- α-gallium(III) nitride, complex formed by F at an interstitial site and a Sc substitutional on Ga (Fᵢ–Sc_Ga), charge -1, atom: N with 3 Ga at 1.90 to 1.97 Å and 1 Sc at 2.11 Å, 2.1 Å from the defect: r²SCAN N Bader charge q (ground state) -1.66 e, Bader charge difference Δq of N (defective minus pristine crystal) -0.05 e